DFT results

rev-vdW-DF2//r2SCAN+rVV10 predicts that the reaction O-H* + CoCp2 → O-Co(C5H5)* + CpH (first ligand exchange) on SiO₂(101) surface (α-cristobalite) bearing 4.9 OH/nm² as single silanols (1.63 nm² cell) (remark: not checked against measurements) has an adsorption energy before reaction (negative if bound) of -0.63 eV and a reaction energy from separated reactants to adsorbed products, before desorption of -0.18 eV. a collision-limit estimate on r2SCAN-D4//PBE0-D3(BJ) predicts that the gas-phase reaction [LaBr3]2 → 2 LaBr3 (remark: not checked against measurements) has a log₁₀ of the upper-bound high-pressure-limit rate coefficient in s⁻¹ at 200 °C of -1.5, a log₁₀ of the upper-bound high-pressure-limit rate coefficient in s⁻¹ at 300 °C of 2.1 and a log₁₀ of the upper-bound high-pressure-limit rate coefficient in s⁻¹ at 400 °C of 4.6. RPBE on r2SCAN+rVV10 geometries gives Sb adatom on free-standing 1L 1H-MoSe₂ with a V_Mo + 3V_Se defect complex of adjacent sites, cut from the upper face (remark: the same calculation in r2SCAN+rVV10 missed its lab check) a depth of the deepest binding site below the free-atom energy (positive if bound) of 1.98 eV, an energy at the penetration transition state, referenced to the free atom of -1.17 eV, an energy relative to an adatom on the pristine sheet at its deepest site of -2.05 eV and a ΔETS for passing through the sheet (ref. adatom on pristine sheet) of -1.25 eV. PBE0-D3(BJ) gives the gas-phase reaction [InCl2Br]2 → 2 InCl2Br a reaction enthalpy for dissociation at 298 K of 120.2 kJ/mol and an entropy of reaction, ΔS_rxn (T = 298 K, P = 1 bar) of 183 J/(mol K). ωB97M-V without VV10//ωB97X-D3(BJ) gives gaseous Al(iBu)Cl2 (name: dichloro(isobutyl)aluminium) a dipole moment of 2.59 D. r²SCAN predicts that off-center Cl on Li's site in intermetallic Al₃Li in No. 221 has a ΔV_rel, 216-site supercell of 16.4 Å^3, a shortest defect–Al distance of 2.35 Å, a Cl defect-atom offset from the site center, Δr of 1.06 Å and a Bader charge on the Cl point-defect atom of -1.21 e. r2SCAN+rVV10 predicts that Ga_W defect in a free-standing 2H-WS₂ monolayer has a thermodynamically stable charge state with the Fermi level at mid-gap of 0.00 e. rev-vdW-DF2 predicts that an adlayer of RuCp on Ru(10-15) (1.35 nm² cell) (remark: at best metastable in rev-vdW-DF2) has an eΦ at an adsorbate coverage of 3.7 per nm² of 3.74 eV and an average Bader charge per adsorbate at a coverage of 3.7 nm⁻² of -0.10 e. PBEsol predicts that rutile TiO2 ((110) film strained 25% of the way to the lattice of RhO2, space group Ima2, the ideal rutile cell's axes a ≤ b) (remark: the same calculation in PBEsol on the r2SCAN+rVV10 structure missed its lab check; its symmetry isn't settled) has an optical dielectric constant along the a axis of 7.38, a high-frequency relative permittivity ε∞ in the b direction of 7.38 and a high-frequency relative permittivity parallel to the c axis of 8.80. ωB97M-V//ωB97X-D3(BJ) gives gaseous SiH(SH) (name: hydrido(sulfanyl)silicon) a Si 3p component of the MO hosting the attached electron after geometry relaxation of the anion of 87 %, a S 3p component of the MO hosting the attached electron after geometry relaxation of the anion of 11 % and an excess-electron orbital RMS radius (optimised anion) of 2.1 Å. harmonic transition-state theory on optB88-vdW//rev-vdW-DF2 gives the reaction Ti(CH3CH(CH3)O)2* → Ti(CH3CH(CH3)O)(CH3C(CH3)O)* + H* on Si-terminated C54-TiSi2(111) (remark: the same calculation in rev-vdW-DF2 missed its lab check on barriers; the barrier may be too low, as DFT didn't follow the whole path) a log10 kf(200 °C) in s⁻¹ of 1.6, a log10 kf(300 °C) in s⁻¹ of 3.7, a log10 kf(400 °C) in s⁻¹ of 5.1 and a log10(k_rev/s⁻¹) at 300 °C, per site at unit coverages of 6.4. r2SCAN+rVV10 with HSE06 band edges gives interstitial Cr in wurtzite CdSe in P63mc (remark: a lower state may be missing; spin-orbit coupling matters here, and is left out; less sure for a partly filled d or f shell) an ε(2+/+) − Ev of 0.83 eV and an Ec − ε(2+/+) of 0.76 eV. r2SCAN-D4//ωB97X-D3(BJ) predicts that the gas-phase dissociative electron attachment e⁻ + MoCl5(OMe2) → MoCl4(OMe2)⁻ + Cl (remark: not checked against measurements) has a reaction threshold energy from thermochemistry at 0 K of -0.38 eV. optB88-vdW//rev-vdW-DF2 predicts that CH₃CHC_ads on iridium (111) (remark: the same calculation in rev-vdW-DF2 missed its lab check) has a reaction energy of formation from gaseous CH₄ and gaseous H₂ of 1.82 eV. RPBE//rev-vdW-DF2 gives the elementary step SiF₃I* → SiF₂I* + F* on the Ni-terminated (100) surface of δ-Ni₂Si (axes b < a < c) (remark: not checked against measurements; a bond is so stretched that an adsorbate may be little more than its pieces) a reaction energy at infinite separation of the adsorbed species of -0.51 eV. HSE06 ΔSCF on r2SCAN+rVV10 geometries predicts that an O atom (bonded to C and Al, and to Ga of the surface) of intact adsorbed AlMe2(OiPr) on am-InGaZnO₄ with a surface OH concentration of 6.9 per nm² (coverage 0.86 per nm²) (remark: its lab check passed, but had no case like this; one small patch, and a learned potential made the glass; the surface is metastable, as it has a lower form; a bond of the surface opens) has an O 1s binding energy (referenced to the vacuum level of the adsorbate-free surface, calibrated to one measured line) of 536.82 eV and a ΔEB(O 1s) relative to the substrate line of 2.28 eV.